| Formula | Space group | Case | Method | Calculated bandgap [eV] |
|---|---|---|---|---|
| HfRu2Si2(100) slab | No. 139 | slab thickness = 4.0 Å | HSE06 hybrid DFT | 0.00 |
| Na3WO3F3 | No. 146 | - | r2SCANh | 5.89 |
| TiAu4(100) slab | No. 87 | slab thickness = 9.7 Å | HSE06 hybrid DFT | 0.00 |
| Ti3W(001) slab | No. 63 | slab thickness = 4.4 Å | HSE12s | 0.00 |
| FePd8CuNi | No. 8 | - | HSE12s | 0.00 |
| YTlGeBr6 | P312 | (11-20) surface, 14.4 Å film | HSE06 hybrid DFT | 4.27 |
| B7N4P3 | No. 8 | - | rVV10 | 0.64 |
| Co4PdNi | Amm2 | (010) surface, 5.1 Å film | HSE06 hybrid DFT | 0.00 |
| Zr2CoNiBi2 | No. 115 | - | HISS | 0.00 |
| LaGaAl3 | No. 107 | - | HSE06 hybrid DFT | 0.00 |
| Ta2NbMo8 | C2/m | (001) surface, 13.7 Å film | DFT (PBEsol) | 0.00 |
| Ta4GaTe2Se2S4 | No. 44 | - | r2SCAN+SOC | 0.00 |